According to PBEsol ΔSCF on r2SCAN+rVV10 geometries, a surface Zn atom (bonded to O and 2 F, and to 2 F of the adsorbate; 2.7 Å below the adsorbate-free surface's top heavy atom) beside reacted F2 (split into 2 × F (on Zn)) on fluorinated wurtzite ZnO(10-10) with 11.9 F per nm² (adsorbate coverage of 0.75 per nm²) (remark: its lab check passed, but had no case like this; the surface is metastable, as it has a lower form; its calibration, in a metal, may not carry over; other products may be lower) has a BE(Zn 2p3/2) relative to E_vac of the surface prior to adsorption (single-line experimental calibration) of 1028.62 eV.